Crystal  Space group  System  Theory  Remark  Result
the aqueous conversion of [Cu(H2PO2)(H2O)5]⁺ (octahedral, doublet, ligand bound by 1 O) to [Cu(H2PO2)(H2O)4]⁺ (square pyramidal, doublet, ligand bound by 1 O)  -  balanced by liquid water; ligand, in any protonation state: hypophosphite  ωB97M-V/SMD//B3LYP-D4 with no outer waters  not checked against measurements  standard Gibbs energy change at 25 °C 3.2 kJ/mol
reaction Ru(CH2CHCHCH2)(PhEt)* + O* → Ru(CH2CHCHCH)(PhEt)* + OH* on Ru(10-15)  -  PhEt: ethylbenzene  rev-vdW-DF2  a lower path, on which other bonds change too, may exist; a much lower path may exist; further bonds break past the saddle  C-H distance in the transition state (breaking bond) 1.36 Å; H-O distance in the transition state (forming bond) 1.31 Å; magnitude of the transition state's imaginary frequency (rigid slab) 1564 cm-1; net Bader charge on the adsorbate in the transition state -1.42 e; zero-point correction to the forward barrier -0.22 eV
half-slipped configuration for 1/6[11-2] slip on (111) in a random fcc Ag0.75Mg0.25 alloy  -  no segregation  r²SCAN  not checked against measurements  generalized stacking fault energy 90.3 mJ/m²
neutral Sb atom interacting with a neutral W atom in vacuum  -  lowest electronic state found, relative to the separated-atom limit  scalar-relativistic Hartree-Fock  not checked against measurements  interaction energy (0.9 Å apart) 465.2 eV; interaction energy (1 Å apart) 298.0 eV
one Bi interstitial in carbon-doped oxide (SiCOH) with one in four bridges being CH2  -  q = 0, mean over supercells  r²SCAN  not checked against measurements; the glass is a bond-switching model; charge or spin leaves the guest in some cells; a saddle is unconfirmed  barrier to migrate 10 Å from its lowest site 1.74 eV
low-density a-InGaZnO4 (ρ = 5.53 g/cm³)  -  Zn atom (bonded to 4 O at 1.94 to 2.02 Å) (the higher in coupling of 2 such), quenched, defect-free, sample ID 7  r²SCAN  such values missed their lab check; a learned potential made the glass  quadrupole coupling C_Q of ⁶⁷Zn 22.7 MHz; field-gradient asymmetry η 0.33
alpha-quartz SiO2  P3221  boron–phosphorus complex (BSi–PSi), charge -1, spin 1/2, about C1 symmetry, nucleus: B with 4 O at 1.46 to 1.49 Å, part of the defect, 2.83 Å from the atom with the most spin  HSE  this charge is never the stable one; in a test radical the isotropic part was over 25% off the all-electron value  principal ¹¹B hyperfine value (smallest in size) -2.37 MHz; principal ¹¹B hyperfine value (middle in size) -5.79 MHz; principal ¹¹B hyperfine value (largest in size) -6.94 MHz; core-polarization part of the isotropic ¹¹B hyperfine coupling 0.26 MHz
Mn_Al substitutional defect at the (112) symmetric [1-10]-tilt grain boundary in θ-CuAl2  -  0.83 nm² per solute atom  GGA-PBEsol  not checked against measurements; the fracture surfaces are metastable  Rice-Wang change in the work of separation per solute atom (negative if embrittling) (solute at its most stable site on either fracture surface) 0.32 eV